Simulation summary

compound & space group & theory & result & expt. \\
\hline
Fe3Ni2 intermetallic & I4/mmm, #139 & DFT (PBEsol) & D(E) averaged from about 0.4 eV below to about 0.4 eV above EF 0.917 states/eV per atom; DOS spin polarization near EF -5.48 %; maximum phonon frequency at Γ (simulation cell) 322.1 1/cm; maximum local spin moment 2.553 μ_B & Fe0.6Ni0.4 (alloy, Fm-3m): ordered moment 2.44 μB (polycrystal, for Fe, 298 K, disordered, neutron scattering) \\
MgZr2In intermetallic & Fmmm, #69 & DFT-LDA & D(E) averaged from about 0.4 eV below to about 0.4 eV above EF 0.910 states/eV per atom & - \\